r2SCAN-D4/SMD//B3LYP-D4 gives the aqueous cleavage of the Si-Si bond of SiH(OSiH3)(SiH3)-SiH3 (a cluster model of silicon's native oxide) by HF with H3O⁺ (3 further explicit waters, etchant at 1 mol/L, its parts already together, direct path with no adduct) (remark: this method missed its lab check) a Gibbs energy of the reactant complex relative to the separated reactants (25 °C) of 35.4 kJ/mol, a Gibbs energy of the transition state relative to the separated reactants (Si-F forms, Si-Si breaks and 4 H transfers, 25 °C) of 127.7 kJ/mol and a Gibbs energy of the product complex relative to the separated reactants (25 °C) of -68.6 kJ/mol.
DFT-r2SCAN gives an O atom (bonded to 1 In and 3 Zn; 2.89 Å from the defect) at an O vacancy (charge +2; the missing O was bonded to 2 In and 2 Zn; nearest metals Zn at 2.0 Å, In at 2.4 Å, Zn at 2.6 Å, In at 2.9 Å and Zn at 3.3 Å) in amorphous In-Zn oxide (In:Zn = 1:5) (remark: such values missed their lab check; a learned potential made the glass) a quadrupole coupling C_Q of ¹⁷O of -3.15 MHz and a field-gradient asymmetry η of 0.77.